Computed values

Compound & Symmetry & System & experiment & Method & Remark & Result \\
\hline
Ti$_2$ZrHfO$_8$ & Pm & - & - & SevenNet-l3i5 (machine-learned potential) & - & formation energy -3.18 eV per atom \\
NiCuSeTe & R3m & P = 12 GPa & - & DFT (PBEsol) & - & lattice constant a 3.559 Å; lattice constant c 17.05 Å; density 8.763 g/cm³; mean distance to the nearest neighbour 2.441 Å; shortest distance from Se to its first shell of neighbours 2.394 Å; longest distance from Se to its first shell of neighbours 2.455 Å \\
AlGa$_2$YN$_4$ & R3m & - & - & HSE06 hybrid DFT & - & calculated band gap 1.90 eV \\
ordered Sn$_{0.5}$Ge$_{0.25}$Si$_{0.25}$ & P$\bar{4}$m2 & +1% (001) biaxial strain, out-of-plane dimension fixed & - & MACE-MPA-0 (machine-learned potential) & without LO-TO splitting & highest zone-center phonon 284 cm⁻¹ \\
Fe$_8$Mo$_3$Ti & P3m1 & - & - & DFT (PBE) & - & density of states within about 0.4 eV of the Fermi level 1.391 states/eV per atom \\
Sn$_2$NiCu$_4$Ag & R3m & - & - & PET-OMat-S (machine-learned potential) & - & volume 15.1 Å³ per atom \\
ordered Ga$_{0.25}$Sc$_{0.75}$N & Pmmm & - & - & rSCAN & - & calculated band gap 0.89 eV \\
ordered Ba$_{0.5}$Ca$_{0.5}$TiO$_{3}$ & P4/mmm, tetragonal & - & - & r2SCAN meta-GGA & - & volume 12.1 Å³ per atom \\
MgB$_2$Cl$_8$ & P$\bar{3}$m1 & - & - & optB88-vdW & doubtful & hole mass (harmonic mean over directions) 3.211 m_e \\
ordered In$_{0.5}$Ga$_{0.5}$P & P3m1 & +1.5% equibiaxial strain in (0001) & In0.5Ga0.5P (phase not stated): band gap 1.83 eV (p-type) & HSE06@PBE & - & calculated band gap 1.20 eV \\
ordered Ga$_{0.5}$Al$_{0.5}$P & P$\bar{4}$m2 & +3% axial strain in the [100] direction & - & DFT (PBEsol) & without LO-TO splitting & highest zone-center phonon 433 cm⁻¹ \\
PbAuYMg & F$\bar{4}$3m & -1% equibiaxial strain in (001) & - & MS2 & - & mean in-plane stress, positive in tension -0.719 GPa \\
GaAlO$_3$ & R3c & -2% equibiaxial strain in (11$\bar{2}$0) & - & DFT (PBEsol) & - & strain normal to the (11-20) plane 1.389 % \\
AgNO$_2$ & Imm2 & +1.2% axial strain in the [100] direction & - & rev-vdW-DF2 & - & electron effective mass 1.63 electron masses \\
MgSe & P6$_3$mc & - & - & DFT-LDA & - & volume 25.3 Å³ per atom \\
MoReSn2S8 & P3m1 & +2.4% uniaxial strain along [11-20], other dimensions held & - & PBE+D3(BJ) & - & mean distance to the nearest neighbour 2.500 Å; shortest distance from Re to its first shell of neighbours 2.419 Å; longest distance from Re to its first shell of neighbours 2.434 Å \\